DFT results

At the DFT-r2SCAN level, the calcium molybdenum oxide Ca₃MoO₆ [C2/m, monoclinic] shows a V/N of 13 Å3/atom.
At the r²SCAN+rVV10 level, Cs₅AuO₂(CO₃) [Pmm2, orthorhombic] shows a V/N of 27 Å3/atom.
At the DFT-r2SCAN level, B₃AsO₆ [C2/c, monoclinic] shows a V/N of 10 Å3/atom.
According to r²SCAN+rVV10, Fr₂AgAsI₆ [Fm3̄m, cubic] has a V/N of 40 Å3/atom.